Simulation summary

compound & symmetry & method & remark & highest Γ-point phonon frequency [cm-1] \\
\hline
C4Hf4Nb & I4/m & PET-MAD-S 1.6 (machine-learned potential) & without LO-TO splitting & 653 \\